First-principles data

r²SCAN+rVV10 run on Pb2SiSe4 [P2_1/c, no. 14] finished: energy above hull = 0.0 meV/atom, cohesive energy = 3.73 eV/atom, density = 6.34 g/cm³, formation energy with spin-orbit coupling = -0.553 eV/atom
DFT (r2SCAN) run on Dy2Cu12Ga5 [R-3m] finished: energy of formation = -0.2 eV per atom